compound	symmetry	case	functional	DOS within ~0.2 eV of E<sub>F</sub> [states/eV per atom]
Zr₃SSeTe₄	P3m1	(0001) in-plane biaxial strain of +2%, no out-of-plane cell relaxation	r2SCAN	0.115
orthorhombic Sc<sub>3</sub>GeTe<sub>2</sub>	Immm	-	WC	0.423